r2SCAN meta-GGA predicts that a neutral Nb vacancy in La2Nb2O5S2 (I4/mmm) (33-atom cell) has a density of states N(E) averaged over approximately EF ± 0.4 eV of 0.077 states/eV per atom. r2SCAN+SOC predicts that tetragonal CaRhN(110) (P4/mmm, tetragonal) (t_film = 12.6 Å) has a density of states N(E) averaged over approximately EF ± 0.2 eV of 0.373 states/eV per atom. r2SCAN+rVV10 predicts that S at the O position in rhombohedral MgMnC2O6 (R-3, rhombohedral) (1/18 substitution) has a net spin magnetic moment per cell of 15 μB and a largest on-site spin moment of 4.480 μB. DFT (PBEsol) predicts that a neutral Cu-on-Sn antisite in Ag2CuSnSe4 (I-4) (32-atom cell) has a density of states N(E) averaged over approximately EF ± 0.4 eV of 0.567 states/eV per atom. DFT (PBEsol) gives orthorhombic CsYHgSe3(110) (Cmcm, orthorhombic) (t_film = 4.1 Å) an electron affinity (EA) of 3.1 eV. PET-OMAD-S (machine-learned potential) predicts that monoclinic AgTl3Te2(100) (P21/c, monoclinic) (t_film = 9.9 Å) has a surface energy per unit area of 0.3 J/m². HSE06 hybrid DFT predicts that a neutral Ca-on-Fe antisite in CaFeO2Cl (C2/m) (30-atom cell) (remark: not the ground state; doubtful) has a theoretical largest eigenvalue gap in the neighborhood of the Fermi level of 1.446 eV. MS-PBEl predicts that Mn2ZnC (P63/mmc) (remark: doubtful: it includes the strain energy of another functional's geometry) has a formation energy of 0.0 eV atom⁻¹.